First-principles data

1. InGaZnO4:W (R3m) at a doping concentration of 4.9×10²⁰ cm⁻³ (4% of Ga replaced), Ga–Zn layer-segregated crystal, periodically repeated neutral dopant, fixed undoped r2SCAN cell, 3m-symmetric site, no spin–orbit coupling: r2SCAN meta-GGA (remark: not checked against measurements; another form is close in energy, and other methods may prefer it) mean energy of the lowest majority-spin W d level in the conduction band (above the valence band edge) 2.34 eV, bottom of the lowest majority-spin W d level in the conduction band (above the valence band edge) 2.33 eV, top of the lowest majority-spin W d level in the conduction band (above the valence band edge) 2.34 eV, filling of the lowest majority-spin W d level in the conduction band 100 %, share on W of the lowest majority-spin W d level in the conduction band 71 %